First-principles data

| crystal | symmetry | method | result |
|---|---|---|---|
| ScTi2TaC4 | I4/mmm | DFT (r2SCAN) | magnitude of the Ti quadrupole coupling constant 1.20 MHz; Ti NQR frequency ν$_{NQR}$ (highest line) 0.258 MHz; EFG tensor eigenvalue V$_{zz}$ for Ta -3.21 ×10²¹ V/m²; (V$_{xx}$ − V$_{yy}$)/V$_{zz}$ at the Ta site 0.00; magnitude of the Ta quadrupole coupling constant 246 MHz; Ta NQR frequency ν$_{NQR}$ (highest line) 52.7 MHz |
| tetragonal Fe$_2$YGe$_2$ | No. 139 | DFT (r2SCAN) | magnitude of the Ge quadrupole coupling constant 31.2 MHz; Ge NQR frequency ν$_{NQR}$ (highest line) 5.20 MHz |
| monoclinic CaSrBr$_4$ | No. 10 | r2SCAN+rVV10 | magnitude of the Ca quadrupole coupling constant 1.14 MHz; Ca NQR frequency ν$_{NQR}$ (highest line) 0.243 MHz |
| triclinic Sr$_2$HIO$_6$ | No. 1 | DFT (r2SCAN) | magnitude of the I quadrupole coupling constant 181 MHz; I NQR frequency ν$_{NQR}$ (highest line) 53.7 MHz |
| orthorhombic HfKCsO$_3$ | No. 63 | DFT (r2SCAN) | magnitude of the K quadrupole coupling constant 3.06 MHz; K NQR frequency ν$_{NQR}$ (highest line) 1.65 MHz; EFG tensor eigenvalue V$_{zz}$ for Hf -16.0 ×10²¹ V/m²; (V$_{xx}$ − V$_{yy}$)/V$_{zz}$ at the Hf site 0.77; magnitude of the Hf quadrupole coupling constant 1303 MHz; Hf NQR frequency ν$_{NQR}$ (highest line) 262 MHz |
| SrVN2 | P21/c | DFT (r2SCAN) | magnitude of the V quadrupole coupling constant 8.12 MHz; V NQR frequency ν$_{NQR}$ (highest line) 1.57 MHz |
| trigonal N$_2$H$_8$ReF$_6$ | No. 164 | r2SCAN+rVV10 | magnitude of the Re quadrupole coupling constant 192 MHz; Re NQR frequency ν$_{NQR}$ (highest line) 57.7 MHz; EFG tensor eigenvalue V$_{zz}$ for F 10.5 ×10²¹ V/m²; (V$_{xx}$ − V$_{yy}$)/V$_{zz}$ at the F site 0.02 |
| orthorhombic Au$_2$RbCsSe$_2$ | No. 38 | r2SCAN+rVV10 | magnitude of the Rb quadrupole coupling constant 16.3 MHz; Rb NQR frequency ν$_{NQR}$ (highest line) 8.57 MHz |
| monoclinic CoSrP$_2$O$_7$ | No. 14 | r2SCAN+U | magnitude of the Co quadrupole coupling constant 85.2 MHz; Co NQR frequency ν$_{NQR}$ (highest line) 16.7 MHz |
| Nb4GaB2P | P-6m2 | DFT (r2SCAN) | magnitude of the B quadrupole coupling constant 0.047 MHz; B NQR frequency ν$_{NQR}$ (highest line) 0.023 MHz; EFG tensor eigenvalue V$_{zz}$ for P -1.22 ×10²¹ V/m²; (V$_{xx}$ − V$_{yy}$)/V$_{zz}$ at the P site 0.00 |
| orthorhombic Be$_2$RbPH$_2$ | No. 63 | DFT (r2SCAN) | magnitude of the H quadrupole coupling constant 0.046 MHz; H NQR frequency ν$_{NQR}$ (highest line) 0.039 MHz |
| Hf3GeN2 | P63/mmc | DFT (r2SCAN) | magnitude of the N quadrupole coupling constant 0.102 MHz; N NQR frequency ν$_{NQR}$ (highest line) 0.076 MHz |
| SrInSnBi | Pmmm | r2SCAN+rVV10 | magnitude of the In quadrupole coupling constant 125 MHz; In NQR frequency ν$_{NQR}$ (highest line) 20.1 MHz; EFG tensor eigenvalue V$_{zz}$ for Sn -17.9 ×10²¹ V/m²; (V$_{xx}$ − V$_{yy}$)/V$_{zz}$ at the Sn site 0.83; EFG tensor eigenvalue V$_{zz}$ for Bi 49.3 ×10²¹ V/m²; (V$_{xx}$ − V$_{yy}$)/V$_{zz}$ at the Bi site 0.49 |
| trigonal SnAl$_2$Ga$_3$La$_3$O$_{14}$ | No. 150 | DFT (r2SCAN) | magnitude of the Ga quadrupole coupling constant 25.8 MHz; Ga NQR frequency ν$_{NQR}$ (highest line) 12.9 MHz; EFG tensor eigenvalue V$_{zz}$ for Al -1.80 ×10²¹ V/m²; (V$_{xx}$ − V$_{yy}$)/V$_{zz}$ at the Al site 0.00; magnitude of the Al quadrupole coupling constant 6.39 MHz; Al NQR frequency ν$_{NQR}$ (highest line) 1.92 MHz |
| orthorhombic ZnPd$_5$Mg$_2$ | No. 55 | DFT (r2SCAN) | magnitude of the Zn quadrupole coupling constant 6.24 MHz; Zn NQR frequency ν$_{NQR}$ (highest line) 1.78 MHz |
| orthorhombic GaIn$_2$Au$_8$ | No. 71 | DFT (r2SCAN) | magnitude of the Ga quadrupole coupling constant 33.2 MHz; Ga NQR frequency ν$_{NQR}$ (highest line) 17.5 MHz |
| hexagonal Zn$_4$ZrSr | No. 191 | DFT (r2SCAN) | magnitude of the Zr quadrupole coupling constant 3.98 MHz; Zr NQR frequency ν$_{NQR}$ (highest line) 1.20 MHz; EFG tensor eigenvalue V$_{zz}$ for Zn 6.35 ×10²¹ V/m²; (V$_{xx}$ − V$_{yy}$)/V$_{zz}$ at the Zn site 0.00; magnitude of the Zn quadrupole coupling constant 18.7 MHz; Zn NQR frequency ν$_{NQR}$ (highest line) 5.62 MHz |
| SbN2Se2 | C2/m | r2SCAN+rVV10 | magnitude of the N quadrupole coupling constant 5.65 MHz; N NQR frequency ν$_{NQR}$ (highest line) 4.25 MHz |
| tetragonal Cu$_2$Ni$_2$La | No. 139 | DFT (r2SCAN) | magnitude of the Ni quadrupole coupling constant 13.6 MHz; Ni NQR frequency ν$_{NQR}$ (highest line) 6.80 MHz; EFG tensor eigenvalue V$_{zz}$ for Cu 0.81 ×10²¹ V/m²; (V$_{xx}$ − V$_{yy}$)/V$_{zz}$ at the Cu site 0.00; magnitude of the Cu quadrupole coupling constant 4.29 MHz; Cu NQR frequency ν$_{NQR}$ (highest line) 2.15 MHz |
| monoclinic In$_3$Ni$_2$Mg$_2$ | No. 12 | DFT (r2SCAN) | magnitude of the Ni quadrupole coupling constant 6.97 MHz; Ni NQR frequency ν$_{NQR}$ (highest line) 3.49 MHz |
| orthorhombic CuSr$_2$SbP | No. 36 | r2SCAN+rVV10 | magnitude of the Sb quadrupole coupling constant 354 MHz; Sb NQR frequency ν$_{NQR}$ (highest line) 102 MHz; EFG tensor eigenvalue V$_{zz}$ for P -2.19 ×10²¹ V/m²; (V$_{xx}$ − V$_{yy}$)/V$_{zz}$ at the P site 0.56 |
| monoclinic AlY$_6$Se$_3$S$_2$ | No. 12 | DFT (r2SCAN) | magnitude of the S quadrupole coupling constant 0.996 MHz; S NQR frequency ν$_{NQR}$ (highest line) 0.513 MHz |
| NaN2HO6 | C2/c | DFT (r2SCAN) | magnitude of the N quadrupole coupling constant 0.538 MHz; N NQR frequency ν$_{NQR}$ (highest line) 0.410 MHz; EFG tensor eigenvalue V$_{zz}$ for H 0.24 ×10²¹ V/m²; (V$_{xx}$ − V$_{yy}$)/V$_{zz}$ at the H site 0.63; magnitude of the H quadrupole coupling constant 0.016 MHz; H NQR frequency ν$_{NQR}$ (highest line) 0.015 MHz |
| tetragonal Zr$_2$Mg$_2$BaO$_7$ | No. 139 | DFT (r2SCAN) | magnitude of the Mg quadrupole coupling constant 5.29 MHz; Mg NQR frequency ν$_{NQR}$ (highest line) 1.59 MHz; EFG tensor eigenvalue V$_{zz}$ for Zr 0.035 ×10²¹ V/m²; (V$_{xx}$ − V$_{yy}$)/V$_{zz}$ at the Zr site 0.00; magnitude of the Zr quadrupole coupling constant 0.148 MHz; Zr NQR frequency ν$_{NQR}$ (highest line) 0.045 MHz |
| monoclinic Al$_2$ZnCu$_6$ | No. 15 | DFT (r2SCAN) | magnitude of the Al quadrupole coupling constant 1.59 MHz; Al NQR frequency ν$_{NQR}$ (highest line) 0.467 MHz |
| rhombohedral GaMn$_2$C | No. 166 | DFT (r2SCAN) | magnitude of the Ga quadrupole coupling constant 41.8 MHz; Ga NQR frequency ν$_{NQR}$ (highest line) 20.9 MHz; EFG tensor eigenvalue V$_{zz}$ for C 0.52 ×10²¹ V/m²; (V$_{xx}$ − V$_{yy}$)/V$_{zz}$ at the C site 0.00 |
| MoCr2Pd9 | P4/mmm | DFT (r2SCAN) | magnitude of the Cr quadrupole coupling constant 1.54 MHz; Cr NQR frequency ν$_{NQR}$ (highest line) 0.772 MHz |
| rhombohedral ZrIn$_3$Sc$_3$Se$_8$ | No. 166 | r2SCAN+rVV10 | magnitude of the In quadrupole coupling constant 55.7 MHz; In NQR frequency ν$_{NQR}$ (highest line) 9.26 MHz; EFG tensor eigenvalue V$_{zz}$ for Zr -1.11 ×10²¹ V/m²; (V$_{xx}$ − V$_{yy}$)/V$_{zz}$ at the Zr site 0.00; magnitude of the Zr quadrupole coupling constant 4.71 MHz; Zr NQR frequency ν$_{NQR}$ (highest line) 1.41 MHz |
| tetragonal Sn$_3$AlBa | No. 107 | DFT (r2SCAN) | magnitude of the Al quadrupole coupling constant 1.48 MHz; Al NQR frequency ν$_{NQR}$ (highest line) 0.445 MHz |
| TaRuRhGa | I-4m2 | DFT (r2SCAN) | magnitude of the Ru quadrupole coupling constant 29.3 MHz; Ru NQR frequency ν$_{NQR}$ (highest line) 8.80 MHz; EFG tensor eigenvalue V$_{zz}$ for Rh 2.12 ×10²¹ V/m²; (V$_{xx}$ − V$_{yy}$)/V$_{zz}$ at the Rh site 0.00; EFG tensor eigenvalue V$_{zz}$ for Ga 0.89 ×10²¹ V/m²; (V$_{xx}$ − V$_{yy}$)/V$_{zz}$ at the Ga site 0.00 |
| orthorhombic AlPt$_2$PdZr$_3$Mg$_2$ | No. 38 | DFT (r2SCAN) | magnitude of the Pd quadrupole coupling constant 76.6 MHz; Pd NQR frequency ν$_{NQR}$ (highest line) 22.4 MHz; EFG tensor eigenvalue V$_{zz}$ for Al 0.57 ×10²¹ V/m²; (V$_{xx}$ − V$_{yy}$)/V$_{zz}$ at the Al site 0.71; magnitude of the Al quadrupole coupling constant 2.02 MHz; Al NQR frequency ν$_{NQR}$ (highest line) 0.561 MHz |
| tetragonal Al$_3$ZnSr | No. 107 | DFT (r2SCAN) | magnitude of the Zn quadrupole coupling constant 7.98 MHz; Zn NQR frequency ν$_{NQR}$ (highest line) 2.39 MHz |